Computed values

single Sc adatom on a free-standing pristine 1T-HfSe2 monolayer | rev-vdW-DF2 on r²SCAN+rVV10 geometries (remark: not checked against measurements) | ΔE‡ for passage through the sheet, relative to the landing site: 2.30 eV